Compound & Space group & Theory & Reflectance (450 nm) [%] & Reflectance (550 nm) [%] & Reflectance (633 nm) [%] & Reflectance (650 nm) [%] \\
\hline
Ti$_2$Zn$_2$In & Cmmm, No. 65 & r2SCAN & 45 & 50 & 54 & 54 \\